reaction AlH(CH3)(a) → Al(CH3)(a) + H(a) on Al-terminated γ-TiAl(110) | harmonic transition-state theory on RPBE//rev-vdW-DF2 (remark: no saddle, as the path falls straight to the products) | decadic logarithm of the forward rate coefficient in s⁻¹ at 200 °C: 11.7 | decadic logarithm of the forward rate coefficient in s⁻¹ at 300 °C: 11.9 | decadic logarithm of the forward rate coefficient in s⁻¹ at 400 °C: 12.0 | log10 kb (s⁻¹ per site, unit coverages) at 300 °C: 7.4
the reaction AlH(N(CH3)2)2* → Al(N(CH3)2)2* + H* on Al-terminated Al3Ti(110) | harmonic transition-state theory on r2SCAN+rVV10//rev-vdW-DF2 (remark: the same calculation in rev-vdW-DF2 missed its lab check on barriers) | decadic logarithm of the forward rate coefficient in s⁻¹ at 200 °C: 8.6 | decadic logarithm of the forward rate coefficient in s⁻¹ at 300 °C: 9.5 | decadic logarithm of the forward rate coefficient in s⁻¹ at 400 °C: 10.1 | log10 kb (s⁻¹ per site, unit coverages) at 300 °C: 10.1 | log10 of the reactive sticking coefficient at 300 °C: 0.0
elementary step MoOCl4* + * → MoOCl3* + Cl* on Mo(321) | harmonic transition-state theory on optB88-vdW//rev-vdW-DF2 (remark: the same calculation in rev-vdW-DF2 missed its lab check on barriers; it probably has a faster way to split; further bonds break past the saddle) | decadic logarithm of the forward rate coefficient in s⁻¹ at 200 °C: 12.0 | decadic logarithm of the forward rate coefficient in s⁻¹ at 300 °C: 12.1 | decadic logarithm of the forward rate coefficient in s⁻¹ at 400 °C: 12.2 | log10 kb (s⁻¹ per site, unit coverages) at 300 °C: -2.5 | log10 of the reactive sticking coefficient at 300 °C: 0.0
the reaction Ni(iPr-amd)2* + H* → Ni(iPr-amd)* + HiPr-amd* on Al/Ni-terminated NiAl(110), HiPr-amd: N,N'-diisopropylacetamidine, iPr-amd: N,N'-diisopropylacetamidinate | harmonic transition-state theory on RPBE//rev-vdW-DF2 (remark: the saddle is only one stage's, and another may be higher; DFT didn't follow the whole path) | log10 of the forward reaction rate per site in s⁻¹ at unit coverages and 200 °C: 6.5 | log10 of the forward reaction rate per site in s⁻¹ at unit coverages and 300 °C: 7.6 | log10 of the forward reaction rate per site in s⁻¹ at unit coverages and 400 °C: 8.4 | log10 kb (s⁻¹ per site, unit coverages) at 300 °C: -11.7
elementary step POF3* + * → PF3* + O* on Ru(0001) | harmonic transition-state theory on RPBE//rev-vdW-DF2 | decadic logarithm of the forward rate coefficient in s⁻¹ at 200 °C: 12.6 | decadic logarithm of the forward rate coefficient in s⁻¹ at 300 °C: 12.7 | decadic logarithm of the forward rate coefficient in s⁻¹ at 400 °C: 12.7 | log10 kb (s⁻¹ per site, unit coverages) at 300 °C: 2.1 | log10 of the reactive sticking coefficient at 300 °C: -4.2
H2_ads + O_ads -> OH_ads + H_ads on RuAl(100) (Al-terminated) | harmonic transition-state theory on optB88-vdW//rev-vdW-DF2 (remark: the same calculation in rev-vdW-DF2 missed its lab check on barriers) | log10 of the forward reaction rate per site in s⁻¹ at unit coverages and 200 °C: 6.5 | log10 of the forward reaction rate per site in s⁻¹ at unit coverages and 300 °C: 7.0 | log10 of the forward reaction rate per site in s⁻¹ at unit coverages and 400 °C: 7.3 | log10 kb (s⁻¹ per site, unit coverages) at 300 °C: 7.7
the reaction CCHC* → CHC* + C* on Rh(211) | harmonic transition-state theory on rev-vdW-DF2 (remark: this method missed its lab check on barriers) | decadic logarithm of the forward rate coefficient in s⁻¹ at 200 °C: 2.3 | decadic logarithm of the forward rate coefficient in s⁻¹ at 300 °C: 4.2 | decadic logarithm of the forward rate coefficient in s⁻¹ at 400 °C: 5.6 | log10 kb (s⁻¹ per site, unit coverages) at 300 °C: -3.9
scission of TiI* into Ti* and I* on a TiN(100) surface exposing both N and Ti | harmonic transition-state theory on RPBE//rev-vdW-DF2 | decadic logarithm of the forward rate coefficient in s⁻¹ at 200 °C: 1.2 | decadic logarithm of the forward rate coefficient in s⁻¹ at 300 °C: 3.0 | decadic logarithm of the forward rate coefficient in s⁻¹ at 400 °C: 4.3 | log10 kb (s⁻¹ per site, unit coverages) at 300 °C: 12.3
conversion of acac* and O* into CH3C(O)CHC(CH2)O* and OH* over Pt(111), acac: acetylacetonate | harmonic transition-state theory on rev-vdW-DF2 (remark: this method missed its lab check on barriers; the barrier may be too low, as DFT didn't follow the whole path) | log10 of the forward reaction rate per site in s⁻¹ at unit coverages and 200 °C: 4.2 | log10 of the forward reaction rate per site in s⁻¹ at unit coverages and 300 °C: 5.7 | log10 of the forward reaction rate per site in s⁻¹ at unit coverages and 400 °C: 6.8 | log10 kb (s⁻¹ per site, unit coverages) at 300 °C: 3.4
reaction Mo(N(CH3)2)(NH)* → Mo(N(CH3)2)N* + H* on Mo/N-terminated β-Mo2N(001) | harmonic transition-state theory on r2SCAN+rVV10//rev-vdW-DF2 (remark: the same calculation in rev-vdW-DF2 missed its lab check on barriers) | decadic logarithm of the forward rate coefficient in s⁻¹ at 200 °C: 0.8 | decadic logarithm of the forward rate coefficient in s⁻¹ at 300 °C: 3.0 | decadic logarithm of the forward rate coefficient in s⁻¹ at 400 °C: 4.5 | log10 kb (s⁻¹ per site, unit coverages) at 300 °C: 3.2
cyclo[CH2CH2CH2CH2CH2]* → cyclo[CH2CH2CH2CH2CH]* + H* on W(110) | harmonic transition-state theory on rev-vdW-DF2 (remark: this method missed its lab check on barriers) | decadic logarithm of the forward rate coefficient in s⁻¹ at 200 °C: 7.4 | decadic logarithm of the forward rate coefficient in s⁻¹ at 300 °C: 8.3 | decadic logarithm of the forward rate coefficient in s⁻¹ at 400 °C: 8.9 | log10 kb (s⁻¹ per site, unit coverages) at 300 °C: 2.0 | log10 of the reactive sticking coefficient at 300 °C: -2.7
the reaction CH2CHC* → CHCHC* + H* on Si-terminated HfSi(210) (axes b < c < a) | harmonic transition-state theory on optB88-vdW//rev-vdW-DF2 (remark: the same calculation in rev-vdW-DF2 missed its lab check on barriers) | decadic logarithm of the forward rate coefficient in s⁻¹ at 200 °C: 2.1 | decadic logarithm of the forward rate coefficient in s⁻¹ at 300 °C: 3.9 | decadic logarithm of the forward rate coefficient in s⁻¹ at 400 °C: 5.2 | log10 kb (s⁻¹ per site, unit coverages) at 300 °C: 5.2
protonation of adsorbed acac by CH3OH* to form Hacac* and CH3O* on Ir(211), Hacac: acetylacetone (enol), acac: acetylacetonate | harmonic transition-state theory on r2SCAN+rVV10//rev-vdW-DF2 (remark: the same calculation in rev-vdW-DF2 missed its lab check on barriers) | log10 of the forward reaction rate per site in s⁻¹ at unit coverages and 200 °C: 6.4 | log10 of the forward reaction rate per site in s⁻¹ at unit coverages and 300 °C: 7.4 | log10 of the forward reaction rate per site in s⁻¹ at unit coverages and 400 °C: 8.1 | log10 kb (s⁻¹ per site, unit coverages) at 300 °C: 6.7
loss of one Cl atom from adsorbed SiCl3N(CH3)2 to the surface, forming SiCl2N(CH3)2* and Cl*, on Si-terminated NbSi2(10-12) | harmonic transition-state theory on rev-vdW-DF2 (remark: this method missed its lab check on barriers) | decadic logarithm of the forward rate coefficient in s⁻¹ at 200 °C: 6.4 | decadic logarithm of the forward rate coefficient in s⁻¹ at 300 °C: 7.3 | decadic logarithm of the forward rate coefficient in s⁻¹ at 400 °C: 8.0 | log10 kb (s⁻¹ per site, unit coverages) at 300 °C: -4.9 | log10 of the reactive sticking coefficient at 300 °C: -4.6
reaction Al(Me-amd)Cl* → Al(Me-amd)* + Cl* on Al-terminated θ-CuAl2(001), Me-amd: N,N'-dimethylacetamidinate | harmonic transition-state theory on optB88-vdW//rev-vdW-DF2 (remark: the same calculation in rev-vdW-DF2 missed its lab check on barriers) | decadic logarithm of the forward rate coefficient in s⁻¹ at 200 °C: 4.5 | decadic logarithm of the forward rate coefficient in s⁻¹ at 300 °C: 6.0 | decadic logarithm of the forward rate coefficient in s⁻¹ at 400 °C: 7.0 | log10 kb (s⁻¹ per site, unit coverages) at 300 °C: 9.1
the reaction AlHBr* → AlBr* + H* on Al/Sc-terminated Al3Sc(111) | harmonic transition-state theory on RPBE//rev-vdW-DF2 | decadic logarithm of the forward rate coefficient in s⁻¹ at 200 °C: 10.0 | decadic logarithm of the forward rate coefficient in s⁻¹ at 300 °C: 10.6 | decadic logarithm of the forward rate coefficient in s⁻¹ at 400 °C: 11.0 | log10 kb (s⁻¹ per site, unit coverages) at 300 °C: 8.4
reaction HiPr-amd* → iPr-amd* + H* on Co(0001), HiPr-amd: N,N'-diisopropylacetamidine, iPr-amd: N,N'-diisopropylacetamidinate | harmonic transition-state theory on r2SCAN+rVV10//rev-vdW-DF2 (remark: the same calculation in rev-vdW-DF2 missed its lab check on barriers) | decadic logarithm of the forward rate coefficient in s⁻¹ at 200 °C: 9.9 | decadic logarithm of the forward rate coefficient in s⁻¹ at 300 °C: 10.6 | decadic logarithm of the forward rate coefficient in s⁻¹ at 400 °C: 11.1 | log10 kb (s⁻¹ per site, unit coverages) at 300 °C: 2.9 | log10 of the reactive sticking coefficient at 300 °C: 0.0
reaction Ni(tmeda)Cl2* + SiH3* → Ni(tmeda)Cl* + SiH3Cl* on Ni/Si-terminated NiSi(111), tmeda: tetramethylethylenediamine | harmonic transition-state theory on r2SCAN+rVV10//rev-vdW-DF2 (remark: the same calculation in rev-vdW-DF2 missed its lab check on barriers; no saddle, as the path falls straight to the products; further bonds break past the saddle) | log10 of the forward reaction rate per site in s⁻¹ at unit coverages and 200 °C: 1.0 | log10 of the forward reaction rate per site in s⁻¹ at unit coverages and 300 °C: 2.8 | log10 of the forward reaction rate per site in s⁻¹ at unit coverages and 400 °C: 4.1 | log10 kb (s⁻¹ per site, unit coverages) at 300 °C: -0.7
the reaction CH2CHCH* → CHCHCH* + H* on Co/Si-terminated CoSi2(110) | harmonic transition-state theory on r2SCAN+rVV10//rev-vdW-DF2 (remark: the same calculation in rev-vdW-DF2 missed its lab check on barriers) | decadic logarithm of the forward rate coefficient in s⁻¹ at 200 °C: 5.4 | decadic logarithm of the forward rate coefficient in s⁻¹ at 300 °C: 6.8 | decadic logarithm of the forward rate coefficient in s⁻¹ at 400 °C: 7.8 | log10 kb (s⁻¹ per site, unit coverages) at 300 °C: 1.5
dissociation of CH3C(CH2)(CH3)N* into CH3C(CH)(CH3)N* and H* on Si-terminated hexagonal MoSi2(10-11) | harmonic transition-state theory on RPBE//rev-vdW-DF2 | decadic logarithm of the forward rate coefficient in s⁻¹ at 200 °C: 1.2 | decadic logarithm of the forward rate coefficient in s⁻¹ at 300 °C: 3.3 | decadic logarithm of the forward rate coefficient in s⁻¹ at 400 °C: 4.8 | log10 kb (s⁻¹ per site, unit coverages) at 300 °C: 2.4
decomposition SiI2* → SiI* + I* over Ni-terminated δ-Ni2Si(100), indexed with b < a < c | harmonic transition-state theory on r2SCAN+rVV10//rev-vdW-DF2 (remark: the same calculation in rev-vdW-DF2 missed its lab check on barriers; a bond is so stretched that an adsorbate may be little more than its pieces; the saddle has no imaginary mode on a rigid slab) | decadic logarithm of the forward rate coefficient in s⁻¹ at 200 °C: 12.3 | decadic logarithm of the forward rate coefficient in s⁻¹ at 300 °C: 12.2 | decadic logarithm of the forward rate coefficient in s⁻¹ at 400 °C: 12.2 | log10 kb (s⁻¹ per site, unit coverages) at 300 °C: 7.6
reaction SiH2I2(a) → SiH2I(a) + I(a) on RhSi(011) in the MnP structure with Si termination (axes b < a < c) | harmonic transition-state theory on RPBE//rev-vdW-DF2 (remark: it probably has a faster way to split; the reactant is unbound in this method, so this means little) | decadic logarithm of the forward rate coefficient in s⁻¹ at 200 °C: 6.1 | decadic logarithm of the forward rate coefficient in s⁻¹ at 300 °C: 7.3 | decadic logarithm of the forward rate coefficient in s⁻¹ at 400 °C: 8.1
the reaction CH3NCH2* → CH3NCH* + H* on Si-terminated NiSi2(111) | harmonic transition-state theory on r2SCAN+rVV10//rev-vdW-DF2 (remark: the same calculation in rev-vdW-DF2 missed its lab check on barriers) | decadic logarithm of the forward rate coefficient in s⁻¹ at 200 °C: 4.6 | decadic logarithm of the forward rate coefficient in s⁻¹ at 300 °C: 6.1 | decadic logarithm of the forward rate coefficient in s⁻¹ at 400 °C: 7.1 | log10 kb (s⁻¹ per site, unit coverages) at 300 °C: 7.4 | log10 of the reactive sticking coefficient at 300 °C: 0.0
bond-breaking step that turns adsorbed AlH(CH3)2Cl into adsorbed Al(CH3)2Cl plus hydrogen adatom on Al/Ir-terminated IrAl(110) | harmonic transition-state theory on RPBE//rev-vdW-DF2 (remark: a bond is so stretched that an adsorbate may be little more than its pieces) | decadic logarithm of the forward rate coefficient in s⁻¹ at 200 °C: 12.4 | decadic logarithm of the forward rate coefficient in s⁻¹ at 300 °C: 12.6 | decadic logarithm of the forward rate coefficient in s⁻¹ at 400 °C: 12.7